| Compound | Symmetry | Case | Functional | Remark | Result |
|---|---|---|---|---|---|
| rearranged configuration of a-SiO<sub>2</sub> with free surface OH after HCl adsorption at 1.4 molecules/nm² | - | 1.45 nm² cell | r2SCAN+rVV10 | a rebuilt layer, which a real surface needn't reach; from a provisional projection; one patch of a glass that a learned potential made | average ICOHP of the Cl-Si bonds for added Cl coordinated to 1 Si -8.35 eV; ICOBI_avg (Cl–Si) for added Cl with 1 Cl–Si bonds 0.92 |
| amorphous gallium zinc oxide with an atomic Ga:Zn ratio of 2:1 | - | O atom (bonded to 1 Ga and 2 Zn; to 1 Ga and 3 Zn without the defect; 3.13 Å from the defect) at an O vacancy holding two H (charge 0; as two H on metals; the missing O was bonded to 2 Ga and 2 Zn; nearest metals Ga at 2.2 Å, Ga at 2.4 Å, Zn at 2.5 Å, Zn at 2.6 Å and Ga at 3.6 Å) | HSE06 on r2SCAN geometries | such values missed their lab check; a learned potential made the glass | nuclear quadrupole coupling constant C_Q of ¹⁷O 4.38 MHz |
| amorphous indium zinc oxide with an atomic In:Zn ratio of 2:1 | - | Zn atom (with a share of the trapped electrons; neighbours O at 1.95, 1.99 and 2.13 Å; nearest metal In at 2.60 Å; 3.48 Å from the defect) at interstitial H (charge -1; as a hydroxyl; nearest metals Zn at 2.4 Å, In at 2.8 Å, In at 2.9 Å, In at 3.0 Å and In at 3.1 Å) | r2SCAN meta-GGA | not checked against measurements; a learned potential made the glass; metals trap two of the electrons, and in HSE06 such forms are almost never as stable as charge +1; without the cell's charged background, about 0.2 eV higher per unit of positive charge; with the core hole its sign may differ | initial-state Zn 1s core-level binding energy shift relative to the Zn average in the defect-free film 0.78 eV; Zn 1s binding energy shift in the initial-state approximation, relative to the same atom without the defect 0.26 eV |
| elementary step HCOOH* → HCO* + OH* on the Ru(10-15) surface precovered by cyclohexa-1,3-diene (1.2 per nm²) | - | 1.69 nm² cell, chd: 1,3-cyclohexadiene | harmonic transition-state theory on rev-vdW-DF2 | this method missed its lab check on clean surfaces' barriers | log10(k<sub>1</sub>/s⁻¹), forward step, T = 200 °C 8.9; log10(k<sub>1</sub>/s⁻¹), forward step, T = 300 °C 9.7; log10(k<sub>1</sub>/s⁻¹), forward step, T = 400 °C 10.2; base-10 logarithm of the per-site reverse rate constant in s⁻¹ at 300 °C and unit coverages 1.9 |
| MoOCl<sub>4</sub>(a) → MoOCl<sub>3</sub>(a) + Cl(a) on Si-terminated Mo<sub>3</sub>Si(110) predosed to a coverage of 17.7 Mo atoms/nm² | - | 1.35 nm² cell | harmonic transition-state theory on r2SCAN+rVV10//rev-vdW-DF2 | the same calculation in rev-vdW-DF2 missed its lab check on clean surfaces' barriers; an adsorbed state may be short-lived; it may split as it lands; may be too fast, as any rise to the separated fragments isn't counted | log10(k<sub>1</sub>/s⁻¹), forward step, T = 200 °C 9.2; log10(k<sub>1</sub>/s⁻¹), forward step, T = 300 °C 9.8; log10(k<sub>1</sub>/s⁻¹), forward step, T = 400 °C 10.3 |
| unsupported (100) nanosheet comprising 6 cationic layers of orthorhombic Pca21-Hf<sub>0.5</sub>Zr<sub>0.5</sub>O<sub>2</sub> | - | polar axis c, Hf and Zr in alternate planes, 1×2 cell, bare, doped with 1 La for Hf and 1 F for O per 51 Å² cell, dopants in the second cation layer at the face with the lower vacuum level before doping | r2SCAN+rVV10 | not checked against measurements | minimum separation d<sub>min</sub> between lanthanum and fluorine atoms 2.35 Å; mean change in the vectors of bonds distant from the dopant sites 0.02 Å |
| 4H-SiC | P63mc | P on Si's site next to a vacancy of Si, on the hexagonal site of Si and the quasi-cubic site of Si, net spin 2 μB at charge -1 and 1 μB at charge -2 | DD-r2SCAN | such values missed their lab check | vertical emission energy for radiative electron capture at charge state -1 0.66 eV; E<sub>abs</sub> for electron photoemission to the conduction band from q = -2 (vertical) 1.37 eV; vertical transition energy for radiative hole capture, initial charge state -2 2.13 eV; vertical photoionization energy for hole emission from charge state -1 2.85 eV |
| monoclinic hafnium oxide | - | tungsten-yttrium pair (W<sub>Hf</sub>–Y<sub>Hf</sub>), charge -1, spin 1, about C1 symmetry, nucleus: Y with 7 O at 2.17 to 2.36 Å, part of the defect, 3.31 Å from the atom with the most spin | r2SCAN on HSE06 geometries | hardly checked against measurements for such a metal; the isotropic part lacks core polarization | ⁸⁹Y Fermi contact coupling a<sub>iso</sub> -1.34 MHz; axial component b of the ⁸⁹Y hyperfine tensor (where A∥ = a + 2b) -0.14 MHz |
| c-boron nitride | - | vacancy-hydrogen pair (V<sub>B</sub>–H<sub>i</sub>), charge 0, spin 1, about C3v symmetry, nucleus: B with 4 N at 1.56 Å, 2.89 Å from the atom with the most spin, mean of 3 alike | HSE06 hybrid DFT | - | nuclear quadrupole coupling constant of ¹¹B -0.01 MHz; Voronoi spin population of the atom -0.002 electrons; integrated p spin density inside the atomic PAW sphere -0.002 electrons |
| Al7BN8 | Cm | Ir on Al's site, an ordered alloy, on the 4b site with 4 N neighbours at a mean 1.90 Å | DD-RSH-CAM | - | d<sub>min</sub>(Ir–N), q = +4 1.76 Å; off-center distance of the Ir dopant, charge state +4 0.13 Å; d<sub>min</sub>(Ir–N), q = +3 1.79 Å; off-center distance of the Ir dopant, charge state +3 0.21 Å; d<sub>min</sub>(Ir–N), q = +2 1.82 Å; off-center distance of the Ir dopant, charge state +2 0.26 Å |
| titanium (Ti) | P6<sub>3</sub>/mmc | interstitial palladium (Pd<sub>i</sub>) diffusion | r2SCAN meta-GGA | not checked against measurements; a lower path may be missing | formation energy of the highest transition state for Pd migration, referenced to bulk Pd 1.58 eV |
| a-InGaZnO<sub>4</sub> terminated by OH at an areal density of 6.9 nm⁻² | - | band of the symmetric Ga-O stretch of OH bonded to Ga and W (mixed with the bend of OH bonded to Ga and W; one mode per cell) at the reacting site after the step O-WF5* + H2O → O-WF4(OH)* + HF (earlier: WF6 binds at O-H and loses F as HF), 1.2 nm² cell | rev-vdW-DF2 | one small patch, and a learned potential made the glass; the product may have lower forms | avg. bond length (stretching bonds) 1.977 Å |